Simulation summary

We ran PBEsol ΔSCF on r2SCAN+rVV10 geometries on a surface O atom (bonded to Si, and to Sn of the adsorbate; 0.4 Å below the adsorbate-free surface's top heavy atom) beside the adsorbed product of the step O-Sn(NMe2)3* + O3 → O-Sn(NMe2)2(NMeCH2-OOOH)* (earlier: Sn(NMe2)4 binds at O-H and loses NMe2 as HNMe2) on α-cristobalite SiO2(101) with 4.9 single silanols per nm² (coverage 0.61 per nm²) (remark: its lab check passed, but had no case like this; the product may have lower forms) and found that its core-level O 1s binding energy (from the vacuum level of the adsorbate-free surface, calibrated to one measured line) is 536.96 eV and its core-level O 1s binding-energy shift (relative to the substrate's own line) is -0.99 eV.